Task: estimate the HSE result for PbS (P2_1/m) (under 1.5 GPa).
Answer: calculated smallest valence-to-conduction band gap at the same k-point 1.279 eV
When PbS (rocksalt, Fm-3m) at ambient pressure is measured, the smallest direct gap is 0.41 eV (300 K).

Q: What does HSE give for Sr2PdAl2Ga (P-6m2)?
A: The density of states N(E) averaged over approximately EF ± 0.2 eV is 0.672 states/eV per atom.

Q: What does r²SCAN give for Th4N4Cl3F (Cm) (remark: doubtful: the cell and its end members may not have kept one structure)?
A: The alloy formation enthalpy from the R-3m parent compounds ThNF and ThNCl is 22.20 meV atom⁻¹.

Task: estimate the rev-vdW-DF2 result for Ba3SeTe2 (Immm).
Answer: reciprocal of the direction-averaged inverse hole effective mass 0.339 m₀, modulus of rigidity (Hill average) 20.64 GPa, aggregate Young's modulus Y (VRH) 51.44 GPa, Poisson's ratio (Hill) 0.246 and polycrystalline longitudinal sound velocity 3.502 km/s